Within DFT-r2SCAN, Zr8Pd3In (P4/mmm) is found to have an E_form of -0.43 eV atom⁻¹. Within DFT-HSE06, Ag3InGa2Se6 (I-4) is found to have a calculated electronic band gap of 1.26 eV. TiVC (Pnma) was studied in DFT-r2SCAN, where its magnetization M equals 0.00 Bohr magnetons per atom. the LiSnTe₂(0001) surface (R3̄m) was studied in DFT-r2SCAN, where its surface formation energy equals 0.30 J m⁻².